1. Cd₃HgSe₄ in Pm, no. 6, neutral Vac_Se center (site 3 of 4), calculated in a cell of 32 atoms: PBEsol calculated widest gap near the Fermi level 1.052 eV, calculated gap between filled and empty levels 1.052 eV